DFT results

monoclinic Li4PbTiO6 [C2, No. 5] | r2SCAN with spin–orbit coupling | bandgap (r2SCAN, SOC included): 2.75 eV
orthorhombic Ta3Mo2Rh [Cmmm, No. 65] | r²SCAN | stiffness coefficient c11: 371 GPa | stiffness coefficient c12: 203 GPa | stiffness coefficient c13: 165 GPa | stiffness coefficient c22: 381 GPa | stiffness coefficient c23: 158 GPa | stiffness coefficient c33: 420 GPa
rhombohedral Cu2Cr3SnS8 [R-3m, No. 166] | r²SCAN | bulk modulus: 91 GPa
C35H38O5 [P1] | HSE | computed energy gap: 5.0 eV
hexagonal LaRhAs [P63/mmc, No. 194] | r²SCAN | reflectance trough wavelength: 520 nm | R at the reflectance dip: 30 %
tetragonal Ti5SiSb2 [I4/mcm, No. 140] | r²SCAN | bulk modulus: 131 GPa
CeAgGe [P63mc] | r²SCAN | ΔE to next VB (same spin): 0.00 eV
orthorhombic BaAg2SiTe2Se2 [Fmm2, No. 42] | HSE | computed smallest valence-to-conduction band separation at the same k-point: 1.28 eV | computed band gap with SOC: 1.21 eV | computed minimum direct band gap with spin-orbit coupling: 1.28 eV